DFT results

compound	symmetry	theory	volume [Å³/atom]
rhombohedral CsZn₂CrBr₈	R-3	r2SCAN+U+rVV10	29